Within DFT (PBEsol), MnFe$_{2}$C (P2$_{1}$/c, #14) is found to have a magnetic moment of 0.1 μ_B/atom. Within DFT-LDA, MnNi2 (I41/amd) is found to have a magnetic moment of 1.5 μ_B/atom.